We ran HSE on PdPt2Pb2 (R-3m) (remark: without LO-TO splitting) and found that its highest zone-center phonon frequency is 143 cm⁻¹.